Computed values

formula & space group & case & functional & remark & result & experiment \\
\hline
nickel monophosphide & Cmc2_1, no. 36 & - & RPBE & +0.00 eV on another face & adsorption energy of O by RPBE 0.24 eV & - \\
Mg2TeSe & R3m & (11-20) surface & r²SCAN+rVV10 & - & semilocal electron affinity 3.36 eV; semilocal ionisation energy 5.82 eV & - \\
Cu2CdSiSe2S2 & C2 & (100) surface & DFT (r2SCAN) & may be polar & surface energy 0.97 J/m² & - \\
MgMnTi(PO4)3 & Cc & neutral Mn vacancy & r²SCAN+U & - & change of the net moment by a vacancy -7 μB & - \\
Sr5Ga3 & I4/mcm, no. 140 & - & DFT (r2SCAN) & - & volume 35.4 Å³ per atom & - \\
Cu4Hg8Ga3NbS16 & I-4, no. 82 & - & hybrid DFT (HSE06) & - & calculated band gap 0.28 eV & - \\
B2 AuZn & - & - & r²SCAN with the RPA's correction & - & mean energy of a set of vacancies with the RPA's correction 0.57 eV & - \\
pyrochlore erbium dititanate & - & - & derived from a search for surface states (r²SCAN) & 4f levels left out & share of the crystal's semilocal gap that the face keeps 92 % & - \\
TcOs & P-6m2, no. 187 & NM calculation & DFT (r2SCAN) & - & energy of formation -0.09 eV per atom & - \\
KPt2Se3 & P-3m1, no. 164 & neutral v(Se), Se-rich limit & r²SCAN+rVV10 & - & defect formation energy 2.86 eV & - \\
γ-lithium iron dioxide & - & - & r²SCAN+U & - & density 4.40 g/cm³; energy above competing phases -60 meV/atom & LiFeO2 (cubic, Fm-3m): density 4.368 g/cm³ (single crystal) \\
CaGa2O4 & Fd-3m & - & hybrid DFT (HSE06) & - & calculated band gap 4.56 eV & - \\
Nd6OsTe2 & P-62m, no. 189 & - & r²SCAN+rVV10 & - & energy of formation -0.81 eV per atom & - \\
SrCaCrNbO6 & Pc, no. 7 & - & DFT (PBEsol) & - & largest atomic moment 2.15 μB; magnetisation 0.00 T; lead of parallel spins over the best other order -66 meV per magnetic atom & - \\
NaLuO2 & R-3m & - & G0W0@r²SCAN & - & calculated excess of the least direct gap over the band gap by G0W0, before the exciton 0.00 eV & - \\
NaSrCaSi4O10F & P-1, no. 2 & - & hybrid DFT (HSE06) & - & calculated band gap 6.65 eV & - \\